Simulation summary

r2SCAN meta-GGA run on triclinic TlAg16Ga7B8O32 (010) in #1 finished: specific surface energy = 0.47 J/m²
r2SCAN meta-GGA run on orthorhombic WPt3 (001) in #59 finished: specific surface energy = 2.01 J/m²
r2SCAN meta-GGA run on tetragonal ScFe2Sn (100) in #139 finished: specific surface energy = 1.15 J/m²
r2SCAN meta-GGA run on alpha-ZrSi in Pnma, (210) surface finished: specific surface energy = 1.57 J/m²
r2SCAN meta-GGA run on Al2S3 in R-3c, (0001) surface finished: specific surface energy = 0.31 J/m²
r2SCAN meta-GGA run on HoScRe3Os in P63mc, (21-30) surface finished: specific surface energy = 2.54 J/m²
DFT (PBEsol) run on hexagonal AlTi2TaN4 (10-10) in #194 finished: specific surface energy = 1.92 J/m²
r2SCAN meta-GGA run on monoclinic BeB10C4 (001) in #5 (remark: may be polar) finished: specific surface energy = 2.37 J/m²
r²SCAN+U run on hexagonal CuIrO2 (0001) in #194 (remark: may be polar) finished: specific surface energy = 1.25 J/m²
r2SCAN meta-GGA run on γ-Ca2GeO4 (011) finished: specific surface energy = 1.17 J/m²
r²SCAN+rVV10 run on tetragonal CdBeSe2 (110) in #122 finished: specific surface energy = 0.57 J/m²
r2SCAN meta-GGA run on tetragonal RhNb2O6 (001) in #136 finished: specific surface energy = 0.78 J/m²
r2SCAN meta-GGA run on monoclinic Cs3SnTe3 (010) in #15 finished: specific surface energy = 0.17 J/m²
r2SCAN meta-GGA run on Ta2NbRu in Fm-3m, (111) surface finished: specific surface energy = 3.11 J/m²
r2SCAN meta-GGA run on monoclinic Ca5Y4Ge10 (001) in #6, alt. termination finished: specific surface energy = 0.53 J/m²
r²SCAN+rVV10 run on orthorhombic K2Cd3Te4 (211) in #62 finished: specific surface energy = 0.39 J/m²
r2SCAN meta-GGA run on tetragonal CuMg2GaSe4 (110) in #121 finished: specific surface energy = 0.47 J/m²
r²SCAN+rVV10 run on triclinic (C3AsN3F8)3(C3AsN3IF7) in #1, (001)-oriented surface finished: specific surface energy = 0.07 J/m²
r²SCAN+rVV10 run on tetragonal LiInTe (102) in #129 finished: specific surface energy = 0.30 J/m²
r2SCAN meta-GGA run on orthorhombic SnO (010) in #29 finished: specific surface energy = 0.07 J/m²
r2SCAN meta-GGA run on orthorhombic CaPa3N4 (100) in #65 finished: specific surface energy = 1.38 J/m²
r2SCAN meta-GGA run on Zr36O37 in Amm2, (010) surface finished: specific surface energy = 2.22 J/m²
DFT (PBEsol) run on orthorhombic Ti5TaAlSnO (001) in #31 finished: specific surface energy = 1.94 J/m²
r²SCAN+rVV10 run on Ag2Cd7S8 in I-4m2, (301) surface finished: specific surface energy = 0.61 J/m²
r2SCAN meta-GGA run on Heusler Pd2ZrAl (110) in #225 finished: specific surface energy = 1.50 J/m²
r2SCAN meta-GGA run on trigonal Ni9Ir2Zn (0001) in #164 finished: specific surface energy = 1.99 J/m²
r2SCAN meta-GGA run on rhombohedral AgBeGaO3 (11-20) in #160 finished: specific surface energy = 0.96 J/m²
DFT (PBEsol) run on SrNi2Ge2 in I4/mmm, (105) surface, no spin finished: specific surface energy = 1.08 J/m²
r2SCAN meta-GGA run on monoclinic LiBa24Sb6I29 (010) in #8 finished: specific surface energy = 0.33 J/m²
r²SCAN+rVV10 run on rhombohedral MgSiTe3 (0001) in #148 finished: specific surface energy = 0.18 J/m²
r2SCAN meta-GGA run on VNi12CuZn2 in I4/mmm, (111) surface finished: specific surface energy = 2.13 J/m²
r²SCAN+rVV10 run on triclinic LiZn3InS5 (310) in #1 finished: specific surface energy = 0.70 J/m²